Calculated properties

Task: estimate the rev-vdW-DF2 result for the reaction Rh(hfac)(CO)2* + O* → Rh(CO)2* + CF3C(O)2CHC(CF3)O* on Rh(111) precovered with 7.6 O per nm² (1.57 nm² cell, hfac: hexafluoroacetylacetonate) (remark: the layer has a lower arrangement that the search missed; the layer rearranges into a higher form than its reference, and a lower one may exist; the search may have missed a lower arrangement of the layer; the barrier may be too low, as DFT didn't follow the whole path; DFT didn't follow the whole path).
Answer: Rh-O distance in the transition state (breaking bond) 2.15 Å, C-O distance in the transition state (forming bond) 1.36 Å, magnitude of the transition state's imaginary frequency (rigid slab) 45 cm-1, net Bader charge on the adsorbate in the transition state -1.16 e and zero-point correction to the forward barrier -0.07 eV